DFT (PBEsol) predicts that As<sub>S</sub> (site 2 of 2) in Cd<sub>2</sub>SSe in P3m1, No. 156 (25% As substitution) has a calculated highest occupied to lowest unoccupied eigenvalue gap of 0.000 eV.
PBE0 predicts that a neutral Ga vacancy (next to 1 N and 3 P) in GaAlNP in P3m1 (under -1% of biaxial strain in the (0001) plane (on the ordered crystal's own axes), 32-atom cell) has a calculated highest occupied to lowest unoccupied eigenvalue gap of 0.000 eV.